Calculated properties

lithium iridium oxide (Li4IrO5) [I4/m, #87]
functional: PBE
volume: 9 Å³ per atom